Calculations on N on O's site in amorphous InGaZnO4 (at an O site originally bonded to In at 2.05 Å, In at 2.06 Å, In at 2.12 Å) with r2SCAN meta-GGA (remark: a learned potential made the glass; not checked against measurements, and a related check on crystals missed; a single hole may be bound too weakly; one site in one model) yield an E_c − ε(−/0) of 0.35 eV and an ε(−/0) − E_v of 0.94 eV.